Computed values

At the r2SCAN+rVV10 level, ScMnAl (space group P4/nmm) shows a volumetric mass density of 3.77 g/cm^3, a cohesive energy (E_coh) of 4.08 eV/atom and a DOS at the Fermi level of 0.509 per eV per atom. According to r2SCAN meta-GGA, CuScO (space group P-1) (NM calculation) has an atomic volume of 13 A^3/atom. According to r2SCAN meta-GGA, Cu3ScO3 (space group Pnna) has a magnetization M of 0.0 μ_B/atom. At the r2SCAN+rVV10 level, VSe2 (space group Pa-3) shows a modulus of rigidity of 55 GPa and a modulus of elasticity of 134 GPa. At the r2SCAN+rVV10 level, Ti3NbAs5 (space group C2/m) shows an atomic volume of 18 A^3/atom. According to r2SCAN+U, Bi2NiMnO6 (space group C2/c) has an atomic volume of 12 A^3/atom. At the HSE06+D3 level, PtTiF7 (space group C2/c) shows an atomic volume of 14 A^3/atom. At the r2SCAN meta-GGA level, Cd3IrO6 (space group P2/c) shows a magnetization M of 0.0 μ_B/atom.